{"formula": "clean Mo(110) vs. SiOCH modelled as methylated a-SiO2 with 2.8 Si-CH3/nm² and 1.4 OH/nm²", "case": "initial uptake of MoCl5 after the inhibitor ethanol (100 Pa; a full layer wherever it stays), gas-phase precursor at a pressure of 10 Pa", "xc": "transition-state theory on optB88-vdW//r2SCAN+rVV10 (no better than guessing on published processes)", "remark": "r2SCAN+rVV10 missed its lab check on sticking probabilities; first steps on ideal surfaces, not a film's selectivity; one patch of a glass that a learned potential made; the slab may have a lower form; this approach missed its lab check on selectivity; uptake on Mo(110) is rough; uptake on SiOCH is rough", "log10(R_Mo(110)/R_SiOCH) for uptake at 250 °C": 2.3, "log10(R_Mo(110)/R_SiOCH) for uptake at 400 °C": 2.9, "log10(R_Mo(110)/R_SiOCH) for uptake at 550 °C": 3.2}